Simulation summary

| Crystal | Theory | Remark | Result |
|---|---|---|---|
| MoSe<sub>2</sub>(0001) [P6<sub>3</sub>/mmc]/Cu<sub>2</sub>CdGeTe<sub>4</sub>(110) [I-42m] junction | r2SCAN+rVV10 | - | work of separation 0.238 J/m²; shortest distance across 2.44 Å; interface dipole -0.431 eV |
| MoTe<sub>2</sub>(0001) [P6<sub>3</sub>/mmc]/SrF<sub>2</sub>(111) [Fm-3m] junction | r2SCAN+rVV10 | - | work of separation 0.256 J/m²; shortest distance across 3.20 Å; interface dipole 0.214 eV |
| Pm-3m FeNi3(100) on I4/mcm Ba3SiO5(001) | r2SCAN+rVV10 | this method failed a lab check: work of separation | work of separation 1.26 J/m² |
| Fm-3m Al(111) on R-3m Bi2Te2S(0001) | r2SCAN+rVV10 | this method failed a lab check: work of separation | work of separation 0.439 J/m² |